First-principles data

(100)-oriented orthorhombic Hf0.5Zr0.5O2 on amorphous SiO2, O atom (bonded to 2 Zr at 2.11 to 2.41 Å and 2 Hf at 2.16 to 2.27 Å; 2.2 Å from the defect's centre; 5.1 Å into the orthorhombic Hf0.5Zr0.5O2 from the interface) at an O vacancy (charge +2; 5.9 Å into the orthorhombic Hf0.5Zr0.5O2 from the interface) in a stack by r²SCAN ΔSCF on HSE06 geometries (remark: atoms' shifts narrowly missed their lab check; one small model of the interface; the alloy is an ordered stand-in) -> oxygen 1s binding-energy shift relative to the mean line inside defect-free orthorhombic Hf0.5Zr0.5O2 0.77 eV
In-Zn-O in the amorphous phase (In:Zn at. ratio 1:5), O atom (neighbours Zn at 1.91 Å (which has 4 O), Zn at 1.94 Å (4 O), Zn at 2.00 Å (4 O), Zn at 2.01 Å (3 O); 2.55 Å from the defect) at interstitial H (charge -1; as H on metal; nearest metals Zn at 1.7 Å, Zn at 1.8 Å, Zn at 2.2 Å, Zn at 2.7 Å and Zn at 2.7 Å) by r²SCAN ΔSCF (remark: not checked against measurements; a learned potential made the glass; usually not the lowest form at this charge; without the cell's charged background, about 0.2 eV higher per unit of positive charge) -> oxygen 1s core-level binding energy minus its mean value in the film without defects 0.11 eV
amorphous In3GaZn2O8 capped with amorphous Al2O3, O atom (bonded to 1 S at 1.61 Å, 1 Al at 1.93 Å and 1 In at 2.35 Å; bonded to the added S; 1.8 Å into the amorphous In3GaZn2O8 from the interface) at an O vacancy with added S (charge +6; 1.1 Å into the amorphous In3GaZn2O8 from the interface) in a stack by r²SCAN ΔSCF on HSE06 geometries (remark: atoms' shifts narrowly missed their lab check; one small model of the interface; includes a wider rearrangement of the stack; an unsure alignment; atoms move off their sites; the passivant doesn't stay bonded at the defect) -> oxygen 1s binding energy minus its average over the interior of the amorphous In3GaZn2O8 lacking the defect 4.53 eV
Ga-Zn-O in the amorphous phase (Ga:Zn at. ratio 5:1), O atom (of a hydroxyl; neighbours Ga at 1.89 Å (which has 4 O), Ga at 1.89 Å (4 O); H at 0.973 Å; 0.97 Å from the defect) at interstitial H (charge +1; as a hydroxyl; nearest metals Ga at 2.4 Å, Ga at 2.4 Å, Ga at 2.8 Å, Ga at 3.0 Å and Ga at 3.1 Å) by LAK ΔSCF on r²SCAN geometries (remark: a learned potential made the glass; without the cell's charged background, about 0.2 eV higher per unit of positive charge) -> oxygen 1s core-level binding energy minus its mean value in the film without defects 2.10 eV
bare W(110), O atom (bonded to S, and to W of the surface) of intact adsorbed MeSO3H, coverage 0.88 per nm² by RPBE ΔSCF on r²SCAN+rVV10 geometries (remark: not checked against measurements; at best metastable, as a reacted form is lower) -> core-level O 1s binding-energy shift (relative to O bonded to S in gaseous MeSO3H, 1.43 Å from its heavy neighbour, after adding the adsorbate-free surface's work function) -1.11 eV
In-Ga-Zn oxide (amorphous, 1:1:4 metal atomic ratio), O atom (neighbours Ga at 1.91 Å (which has 4 O), Ga at 1.98 Å (4 O), Zn at 2.03 Å (4 O), In at 2.29 Å (5 O); 3.05 Å from the defect) at an O vacancy (charge +2; the missing O was bonded to 2 In and 2 Zn; nearest metals Zn at 2.2 Å, Zn at 2.2 Å, Ga at 2.7 Å, In at 2.8 Å and In at 2.9 Å) by HSE06 ΔSCF on r²SCAN geometries (remark: not checked against measurements; a learned potential made the glass; without the cell's charged background, about 0.2 eV higher per unit of positive charge) -> oxygen 1s core-level binding energy minus its mean value in the film without defects 0.83 eV
SiO2 on Si0.75Ge0.25(110) strained to Si, O atom (bonded to 1 B at 1.36 Å and 1 Si at 1.62 Å with an angle of 130°; bonded to the added B; 5.2 Å into the amorphous SiO2 from the interface) at a Si dangling bond (backed by three O) with B in place of the Si (charge 0; 4.1 Å into the amorphous SiO2 from the interface) in a stack by HSE06 ΔSCF (remark: atoms' shifts narrowly missed their lab check; one small model of the interface) -> oxygen 1s binding energy minus its average over the interior of the amorphous SiO2 lacking the defect 0.13 eV
In-Ga-Zn oxide (amorphous, 2:1:3 metal atomic ratio), hydroxyl's O at interstitial H (charge +1) by r²SCAN ΔSCF (remark: a learned potential made the glass; without the cell's charged background, about 0.2 eV higher per unit of positive charge; some sites include a lasting rearrangement of the glass) -> site-averaged O 1s CLS (29 sites, site BE minus mean O BE in the defect-free film) 1.40 eV, O 1s core-level binding energy shift relative to the O average in the defect-free film (minimum over 29 sites) 0.53 eV, maximum ΔEB(O 1s) over 29 sites, referenced to the mean for O in the defect-free film 2.23 eV, O 1s XPS binding energy shift from the oxygen average of the defect-free film, mean of the 8 sites coordinated to 2 In and 1 Zn 1.25 eV, mean O 1s binding energy of the 3 sites bound to 3 In minus that of all O atoms in the defect-free film 1.58 eV, mean O 1s core-level binding-energy shift over the 5 sites bonded to 1 In, 1 Ga and 1 Zn (relative to the O mean in the defect-free film) 1.66 eV
In-Zn-O in the amorphous phase (In:Zn at. ratio 1:1), O atom (neighbours In at 2.03 Å (which has 5 O), In at 2.12 Å (5 O), In at 2.20 Å (6 O); 2.98 Å from the defect) at interstitial H (charge -1; as H on metal; nearest metals In at 1.8 Å, Zn at 2.6 Å, In at 3.1 Å, Zn at 3.1 Å and Zn at 3.1 Å) by LAK ΔSCF on r²SCAN geometries (remark: not checked against measurements; a learned potential made the glass; usually not the lowest form at this charge; without the cell's charged background, about 0.2 eV higher per unit of positive charge) -> oxygen 1s core-level binding energy minus its mean value in the film without defects -0.59 eV
hydroxylated monoclinic HfO2 (-111) facet with 2.3 terminal OH and 2.3 μ-OH groups per nm², O atom (bonded to C and Ti, and to Hf of the surface; one of 2 alike) of intact adsorbed Ti(OiPr)4, coverage 0.57 per nm² by PBEsol ΔSCF on r²SCAN+rVV10 geometries (remark: not checked against measurements) -> O 1s core-level shift (CLS) vs. O bonded to C and Ti in gas-phase Ti(OiPr)4 -0.22 eV
a-HfO2/ML-WSe2, O atom (bonded to 3 Hf at 2.04 to 2.16 Å; 3.1 Å from the defect's centre; 6.1 Å into the amorphous HfO2 from the other interface) at an O vacancy (charge 0; 6.4 Å into the amorphous HfO2 from the interface) in a stack by HSE06 ΔSCF on HSE06+D3(BJ) geometries (remark: atoms' shifts narrowly missed their lab check; one small model of the interface) -> XPS binding-energy shift of O 1s from the same atom's defect-free value -0.06 eV
In-Ga-Zn oxide (amorphous, 3:2:1 metal atomic ratio), O atom (neighbours Ga at 1.84 Å (which has 4 O), Ga at 1.86 Å (4 O), Zn at 2.13 Å (4 O), In at 2.62 Å (6 O)), defect-free, quenched sample 3 by LAK ΔSCF on r²SCAN geometries (remark: not checked against measurements; a learned potential made the glass) -> oxygen 1s core-level binding energy minus its mean value in the film without defects 0.52 eV
In-Ga-O in the amorphous phase (In:Ga at. ratio 1:2), O atom (of a hydroxyl; neighbours Ga at 1.90 Å (which has 3 O), Ga at 1.94 Å (5 O); H at 0.973 Å; 0.97 Å from the defect) at interstitial H (charge -1; as a hydroxyl; nearest metals Ga at 2.5 Å, Ga at 2.6 Å, In at 2.8 Å, In at 3.0 Å and In at 3.1 Å) by HSE06 ΔSCF on r²SCAN geometries (remark: a learned potential made the glass; metals trap two of the electrons, and in HSE06 such forms are almost never as stable as charge +1; includes a lasting rearrangement of the glass; without the cell's charged background, about 0.2 eV higher per unit of positive charge) -> oxygen 1s core-level binding energy minus its mean value in the film without defects 1.16 eV
rhombohedral LaAlO3 (R-3c), vacancy on the Al sublattice complexed with a Hf atom occupying an Al lattice site, charge -2, atom: O with 1 Al at 1.80 Å and 4 La at 2.38 to 2.73 Å, 2.1 Å from the defect by HSE06 ΔSCF on r²SCAN geometries (remark: such values missed their lab check) -> O 1s binding energy shift with respect to the pristine bulk -1.13 eV
SiO2 on 4H-SiC(11-20), O atom (bonded to 3 Si at 1.71 to 1.90 Å; 2.3 Å from the defect's centre; 0.5 Å into the 4H-SiC from the interface) at a Si vacancy (charge +2; 2.2 Å into the 4H-SiC from the interface) in a stack by r²SCAN ΔSCF on HSE06 geometries (remark: atoms' shifts narrowly missed their lab check; one small model of the interface; includes a wider rearrangement of the stack; atoms move off their sites) -> XPS binding-energy shift of O 1s from the same atom's defect-free value 2.31 eV
hydroxylated bixbyite In2O3(111), with 3.4 bridging OH per nm², O atom (in C5HF6O2; bonded to C, and to In of the surface; accepting an H bond from O; one of 2 alike) of reacted hexafluoroacetylacetone (enol) (split into C5HF6O2 (on In) and H (on O)), coverage 0.56 per nm² by HSE06 ΔSCF on r²SCAN+rVV10 geometries (remark: not checked against measurements; other products may be lower) -> core-level O 1s binding-energy shift relative to O bonded to C in gaseous Hhfac -2.50 eV
amorphous In-Ga-Zn oxide (In:Ga:Zn = 5:1:6), random atom, defect-free by r²SCAN ΔSCF (remark: not checked against measurements; a learned potential made the glass) -> O 1s XPS binding energy shift from the oxygen average of the defect-free film, mean of the 10 sites coordinated to 3 In and 1 Zn -0.14 eV, mean O 1s binding energy of the 3 sites bound to 4 In minus that of all O atoms in the defect-free film 0.05 eV, mean O 1s core-level binding-energy shift over the 5 sites bonded to 1 In, 1 Ga and 2 Zn (relative to the O mean in the defect-free film) 0.27 eV, O 1s XPS binding energy shift from the oxygen average of the defect-free film, mean of the 3 sites coordinated to 1 In and 2 Zn -0.43 eV, O 1s XPS binding energy shift from the oxygen average of the defect-free film, mean of the 7 sites coordinated to 1 In and 3 Zn 0.11 eV, mean O 1s binding energy of the 3 sites bound to 4 Zn minus that of all O atoms in the defect-free film -0.13 eV
amorphous Al2O3 capped with amorphous HfO2, O atom (bonded to 2 Hf at 1.93 to 1.96 Å with an angle of 151°; 4.8 Å from the defect's centre; 4.7 Å into the amorphous HfO2 from the interface) at an O vacancy (charge 0; 0.5 Å into the amorphous HfO2 from the interface) in a stack by PBEsol ΔSCF on HSE06 geometries (remark: atoms' shifts narrowly missed their lab check; one small model of the interface) -> XPS binding-energy shift of O 1s from the same atom's defect-free value 0.13 eV, O 1s core-level shift in the initial-state approximation, with respect to the same atom in the absence of the defect 0.10 eV, final-state component of the O 1s CLS vs. the same atom in the defect-free cell 0.03 eV
In-Ga-Zn oxide (amorphous, 2:3:1 metal atomic ratio), O atom (neighbours Ga at 1.89 Å (which has 5 O), In at 2.12 Å (5 O), In at 2.34 Å (6 O), In at 2.42 Å (4 O); 2.52 Å from the defect) at an O vacancy (charge 0; the missing O was bonded to 2 In, 1 Ga and 1 Zn; nearest metals In at 1.9 Å, Ga at 2.2 Å, Zn at 2.4 Å, In at 2.8 Å and Ga at 3.5 Å) by r²SCAN ΔSCF (remark: not checked against measurements; a learned potential made the glass) -> oxygen 1s core-level binding energy minus its mean value in the film without defects 0.13 eV
Ga-Zn-O in the amorphous phase (Ga:Zn at. ratio 2:1), O atom (of a hydroxyl; neighbours Ga at 1.91 Å (which has 5 O), Zn at 1.94 Å (4 O); H at 0.975 Å; 0.97 Å from the defect) at interstitial H (charge +1; as a hydroxyl; nearest metals Zn at 2.3 Å, Ga at 2.4 Å, Ga at 2.9 Å, Zn at 3.0 Å and Ga at 3.1 Å) by LAK ΔSCF on r²SCAN geometries (remark: a learned potential made the glass; includes a lasting rearrangement of the glass; without the cell's charged background, about 0.2 eV higher per unit of positive charge) -> oxygen 1s core-level binding energy minus its mean value in the film without defects 1.32 eV
non-crystalline Si2N2O with 1.7 NH2, 3.4 OH and 3.4 NH terminations per nm², O atom (in C2HF3O2; bonded to H and C; accepting an H bond from O) of reacted CF3COOH (inserted into a surface Si-N bond), coverage 0.85 per nm² by r²SCAN ΔSCF on r²SCAN+rVV10 geometries (remark: not checked against measurements; one small patch, and a learned potential made the glass; the surface is metastable, as it has a lower form; other products may be lower) -> O 1s binding energy shift relative to O bonded to H and C in gas-phase CF3COOH -2.64 eV, initial-state contribution to the O 1s core-level shift relative to O bonded to H and C in gaseous CF3COOH -1.30 eV, ΔE_final O 1s vs. O bonded to H and C in CF3COOH vapour -1.34 eV
Si(001)–HfO2 interface, O atom (bonded to 1 Si at 1.63 Å and 1 Hf at 2.08 Å with an angle of 131°; 2.0 Å from the defect's centre; 0.9 Å into the amorphous HfO2 from the interface) at a Si vacancy (charge 0; 0.4 Å into the Si from the interface) in a stack by PBEsol ΔSCF on HSE06 geometries (remark: atoms' shifts narrowly missed their lab check; one small model of the interface) -> XPS binding-energy shift of O 1s from the same atom's defect-free value -1.50 eV, O 1s core-level shift in the initial-state approximation, with respect to the same atom in the absence of the defect -1.38 eV, final-state component of the O 1s CLS vs. the same atom in the defect-free cell -0.12 eV
amorphous InGaZnO4 of low density (4.75 g/cm³), O atom (neighbours Ga at 1.87 Å (which has 4 O), In at 2.07 Å (5 O), In at 2.24 Å (6 O); 1.81 Å from the defect) at an O vacancy (charge +2; the missing O was bonded to 2 In and 1 Ga; nearest metals Ga at 2.1 Å, In at 2.3 Å, In at 3.2 Å, In at 3.2 Å and Zn at 4.0 Å) by HSE06 ΔSCF on r²SCAN geometries (remark: not checked against measurements; a learned potential made the glass; includes a lasting rearrangement of the glass; without the cell's charged background, about 0.2 eV higher per unit of positive charge) -> oxygen 1s core-level binding energy minus its mean value in the film without defects 0.42 eV
HfZrO4 (Pc), Ag on Hf's site, polar orthorhombic phase, Hf and Zr in alternate (001) planes, charge -1, atom: O with 1 Ag at 2.02 Å, 1 Hf at 2.14 Å and 1 Zr at 2.17 Å, 2.0 Å from the defect by PBEsol ΔSCF on r²SCAN geometries (remark: such values missed their lab check; less sure, as charge may have moved towards the hole) -> ΔEB(O 1s) relative to the same site in the perfect lattice -0.28 eV, ΔEB(O 1s) relative to the perfect-crystal O site average -0.51 eV